Calculated properties

| compound | space group | theory | theoretical Eg (direct) [eV] | theoretical band-gap energy (incl. SOC) [eV] |
|---|---|---|---|---|
| Cs2CdTiS4 | Fddd | hybrid DFT (HSE06) | 3.51 | 3.33 |